Simulation summary

Formula & Symmetry & Case & Functional & Remark & Result \\
\hline
AlN & Fm-3m & +2.4% biaxial strain in the (001) plane, other dimensions held & PET-OMat-S (machine-learned potential) & - & strain energy 16.05 meV atom⁻¹; average in-plane normal stress (+ tensile, − compressive) 12.30 GPa \\
CaSr3O4 & Pm-3m & +0.5% strain applied along the [001] axis & DFT-PBEsol & - & strain energy 0.164 meV atom⁻¹; uniaxial tensile stress (negative in compression) 0.838 GPa \\
Hg4CdSe3Te2 & Imm2 & under biaxial strain of -0.8% in the (001) plane & Stillinger-Weber (force field) & - & strain energy 0.686 meV atom⁻¹; average in-plane normal stress (+ tensile, − compressive) -0.457 GPa \\
BaHfP2O8 & C2/m & -0.75% uniaxial strain along [001] & PET-OMat-S (machine-learned potential) & - & strain energy 0.246 meV atom⁻¹; uniaxial tensile stress (negative in compression) -0.635 GPa \\
Zn2Mg2BeTe5 & R3m & +2.4% axial strain along [1-100] at fixed cross-section & DFT-PBEsol & - & strain energy 3.585 meV atom⁻¹; uniaxial tensile stress (negative in compression) 1.638 GPa \\
IrBaSiO6 & P312 & +2% axial strain along [11-20] at fixed cross-section & DFT-PBEsol & doubtful & strain energy 3.658 meV atom⁻¹; uniaxial tensile stress (negative in compression) 4.337 GPa \\
Rb2AuH5 & I4mm & +3.6% biaxial strain in the (001) plane, other dimensions held & DFT-PBEsol & - & strain energy 4.346 meV atom⁻¹; average in-plane normal stress (+ tensile, − compressive) 0.932 GPa \\
Tl2NaKI4 & P2/m & +3% strain applied along the [100] axis & DFT-r2SCAN & - & strain energy 1.449 meV atom⁻¹; uniaxial tensile stress (negative in compression) 0.381 GPa \\
SrC2-I & - & biaxially strained by +1% in the (100) plane, cell otherwise fixed & PET-OMat-S (machine-learned potential) & - & strain energy 1.751 meV atom⁻¹; average in-plane normal stress (+ tensile, − compressive) 1.393 GPa \\
SnAu5 & R32 & +0.75% strain applied along the [0001] axis & r²SCAN+D3(BJ)-ATM+SOC & doubtful: the k-mesh, or the interpolation on it, may be too coarse & strain energy 0.371 meV atom⁻¹; uniaxial tensile stress (negative in compression) 0.861 GPa \\
bct Si & I4/mmm & +1.5% axial strain along [001] at fixed cross-section & DFT-PBEsol & - & strain energy 2.703 meV atom⁻¹; uniaxial tensile stress (negative in compression) 2.693 GPa \\
TiGeO4 & I-4m2 & -2.4% biaxial strain in the (001) plane & rev-vdW-DF2 & - & strain energy 11.08 meV atom⁻¹; average in-plane normal stress (+ tensile, − compressive) -6.656 GPa \\